| compound | space group | method | DOS within ~0.4 eV of E_F [states/eV per atom] | highest Gamma-point phonon wavenumber of the calculated cell [cm-1] |
|---|---|---|---|---|
| Ga₂PN | P4/mmm | HSE06 hybrid DFT | 0.286 | 408.8 |